First-principles data

formula	symmetry	system	experiment	functional	remark	result
SrI2·6H2O	P321	(20-21) surface	-	r2SCAN+rVV10	-	surface energy per unit area 0.24 J/m2
NaZnSb (sodium zinc antimonide)	No. 61	(001)-oriented surface	-	r2SCAN	may be polar	surface energy per unit area 0.63 J/m2
CdHgSbP$_{3}$	No. 76	-	-	r2SCAN	-	calculated smallest direct band-gap energy E$_{g}$,dir 0.58 eV
monoclinic calcium gallate (100)	-	-	-	r2SCAN	-	surface energy per unit area 1.16 J/m2
Nb$_{3}$Hg$_{2}$Sr$_{2}$O$_{10}$	No. 139	-	-	r2SCAN+rVV10	-	width of the transparency window above the lowest plasmon 0.74 eV; hyperbolic bandwidth 1.20 eV; C* 6; L* colour parameter 40; color coordinate a* -2; CIE 1976 colour parameter b* -6
IrZnIn2	P42/mnm	-	-	r2SCAN	-	modulus of rigidity (G) 58 GPa; Young modulus 148 GPa
SnMg$_{2}$Li$_{6}$Se$_{6}$	No. 148	-	-	r2SCAN	-	E$_{f}$ -1.26 eV atom⁻¹
PtSr$_{4}$As$_{2}$	No. 122	temperature: 300	-	r2SCAN+rVV10	-	r2SCAN Boltzmann-transport lattice thermal conductivity κ$_{l}$ along the best-conducting direction at 300 K 1.35 W/m·K; isotope-pure κ$_{ph}$ at T = 300 K, averaged over directions (BTE, r2SCAN) 1.20 W/m·K; 4ph scattering rate Γ$_{4ph}$ normalised by the total rate for heat-carrying modes at 300 K (BTE with r2SCAN force constants) 9.0 %; phonon MFP at 50% of cumulative κ$_{L}$ at 300 K from the Boltzmann transport equation with r2SCAN 10.2 nm; r2SCAN phonon thermal conductivity in the a direction at 300 K from Boltzmann transport theory 1.12 W/m·K; κ$_{lat}$,b (300 K, BTE, r2SCAN) 1.12 W/m·K
RuCa$_{2}$C$_{6}$	No. 166	-	-	HSE06	-	magnetization M 0.00 μB/atom
MgSr$_{3}$BaKAsTe$_{4}$	No. 129	temperature: 300	-	Boltzmann equation in PET-MAD, on a structure that the potential relaxed and DFT didn't	-	proportion of lattice thermal conductivity due to interband phonon tunnelling at 300 K (Boltzmann transport, machine-learned interatomic potential) 7.10 %; Γ$_{4ph}$/Γ$_{total}$ of heat-carrying modes (300 K, BTE, ML potential) 14.4 %; mean free path above which phonons carry half of the heat at 300 K (Boltzmann transport, machine-learned potential) 14.6 nm; κ$_{L}$ along a at 300 K (MLIP, BTE) 3.78 W/m·K; lattice thermal conductivity κ$_{b}$ at 300 K from BTE calculations with an ML potential 3.78 W/m·K; lattice thermal conductivity along [001] at 300 K obtained by solving the BTE with MLIP force constants 1.06 W/m·K
half-Heusler NiTiSi (110)	-	no spin	-	r2SCAN	-	surface energy per unit area 2.58 J/m2
FeMgF$_{4}$	No. 65	temperature: 300	-	Boltzmann equation in r2SCAN+U	without scattering by spins	r2SCAN+U BTE lattice thermal conductivity κ$_{lat}$ at 300 K, averaged over x, y and z 9.73 W/m·K; lattice thermal conductivity along the least conductive direction at 300 K (r2SCAN+U) 8.18 W/m·K; maximum-to-minimum directional phonon thermal conductivity ratio at 300 K from r²SCAN+U 1.5
CaTiO$_{3}$ (calcium titanate)	No. 161	-	CaTiO3 (Pnma): electronic permittivity 6 (300 K)	r2SCAN	-	ε$_{inf}$ 5.22; min. optical phonon freq. (Γ point) 107 cm⁻¹; highest Γ-point phonon frequency including LO–TO splitting 831 cm⁻¹; mean wavenumber of the polar vibrational modes 169 cm⁻¹
GaCdAsS	No. 25	-	-	HSE06	-	mean atomic volume 24.1 A^3/atom
InZnCsAs$_{2}$	No. 131	-	-	AMSET (on HSE06's bands)	-	electron mobility in the photodiode 61.5 cm²/(V s); μ$_{p}$ in the photodiode 16.9 cm²/(V s)
BaLi$_{2}$SiSe$_{4}$	No. 121	-	-	r2SCAN+rVV10	-	mean atomic volume 24.8 A^3/atom
TaAu$_{2}$CuSe$_{4}$	No. 111	-	-	HSE06	-	calculated smallest direct band-gap energy E$_{g}$,dir 2.04 eV
PrBiHf2O7	Ima2	-	-	r2SCAN	-	bulk modulus B$_{0}$ 124 GPa
NbSe$_{2}$ (niobium diselenide)	No. 194	-	density 6.3 g/cm³ (2H)	PBEsol	-	ρ 6.66 g cm⁻³; decomposition energy (negative if stable) -23 meV/atom; DOS at E$_{F}$ 0.89 per eV per atom
Pd$_{3}$Ni$_{2}$	No. 129	-	-	r2SCAN	-	highest magnetic moment on any atom 1.08 μB; spontaneous magnetization 0.47 T; magnitude of the spin polarization at the Fermi level 64 %; energy of the lowest non-ferromagnetic order relative to the ferromagnetic state 6 meV per magnetic atom
Ti$_{4}$LaSr$_{3}$N$_{8}$	No. 25	-	-	r2SCAN	-	mean atomic volume 14.3 A^3/atom
Al$_{8}$Bi$_{8}$SrBa$_{15}$O$_{48}$	No. 160	-	-	r2SCAN	the magnetic order is undecided	magnetization M 0.03 μB/atom
Hf$_{3}$Sc$_{2}$Si$_{3}$C (10-11)	No. 193	-	-	r2SCAN	-	work function Φ 3.36 eV
AgThLiAs$_{2}$	No. 156	-	-	r2SCAN	-	electronic part of the relative permittivity at the r²SCAN level 12.75